DFT results

## Y-Pt-In compound Y₂Pt₂In in P4/mbm
PBEsol + SOC results
ħω_ph at 50% of cumulative ρ(77 K): 8.7 meV

## BiTe₂ (bismuth telluride) in C2/m
r2SCAN+rVV10 results
convex hull distance ΔE_hull: 47 meV per atom
atomisation energy per atom: 2.69 eV atom⁻¹
crystallographic density Dx: 7.32 g cm⁻³
formation energy with SOC: -0.114 eV atom⁻¹